Diffusion of scandium-site germanium via scandium vacancies in C-type Sc2O3 (path: the lowest for long-range travel, charge -2) was studied in HSE (remark: a rival form or path lies close; not checked against measurements), where its activation volume for migration (positive when the barrier increases with pressure) equals -2.6 Å3, its minimum ∂E_m/∂ε_biax over orientations, (001) plane, tensile strain positive equals -114 meV/%, its dE_m/dε for in-plane biaxial strain, (001) plane (ε > 0 in tension, max. over orientations) equals 154 meV/%, its minimum strain derivative of the migration barrier over orientations, uniaxial stress along [110] (tensile strain positive) equals -103 meV/% and its maximum strain derivative of the migration barrier over orientations, uniaxial stress along [110] (tensile strain positive) equals 103 meV/%.